full matrix elements in PBEsol, on HSE06's bands predicts that tetragonal ordered Mg₀.₂₅Zn₀.₇₅Te (No. 121) (carriers: holes) has a μp (full-matrix-element calculation) of 100 cm² V⁻¹ s⁻¹.

full matrix elements in PBEsol, on HSE06's bands gives chalcopyrite MgSnP₂ (carriers: holes) a μp (full-matrix-element calculation) of 140 cm² V⁻¹ s⁻¹.

full matrix elements in PBEsol, on HSE06's bands gives bromellite (BeO) a μp (full-matrix-element calculation) of 94 cm² V⁻¹ s⁻¹.

full matrix elements in PBEsol, on HSE06's bands gives tetragonal CuAl₅Te₈ (No. 111) a μp (full-matrix-element calculation) of 53 cm² V⁻¹ s⁻¹.

full matrix elements in PBEsol, on HSE06's bands gives Mg2CdSe3 (Cc) a μp (full-matrix-element calculation) of 21 cm² V⁻¹ s⁻¹.

full matrix elements in PBEsol, on HSE06's bands predicts that rhombohedral Cs₃Au₃As₂ (No. 166) has a μp (full-matrix-element calculation) of 6 cm² V⁻¹ s⁻¹.

full matrix elements in PBEsol, on HSE06's bands predicts that cubic ordered Ga₀.₂₅Al₀.₇₅P (No. 215) has a μp (full-matrix-element calculation) of 120 cm² V⁻¹ s⁻¹.

full matrix elements in PBEsol, on HSE06's bands predicts that monoclinic Cs₃ErTe₃ (No. 12) has a μp (full-matrix-element calculation) of 1.7 cm² V⁻¹ s⁻¹.

full matrix elements in PBEsol, on HSE06's bands gives rhombohedral Rb₃Ag₃As₂ (No. 166) a μp (full-matrix-element calculation) of 8 cm² V⁻¹ s⁻¹.

full matrix elements in PBEsol, on HSE06's bands gives tetragonal CuAlS₂ (No. 115) (carriers: holes) a μp (full-matrix-element calculation) of 59 cm² V⁻¹ s⁻¹.

full matrix elements in PBEsol, on HSE06's bands gives chalcopyrite-type LiPN₂ a μp (full-matrix-element calculation) of 52 cm² V⁻¹ s⁻¹.

full matrix elements in PBEsol, on HSE06's bands gives tetragonal HgBeS₂ (No. 122) a μp (full-matrix-element calculation) of 24 cm² V⁻¹ s⁻¹.